Calculated properties

Compound  Space group  Method  Incompressibility [GPa]
SnZrCl₆  R-3, #148  SOGGA  15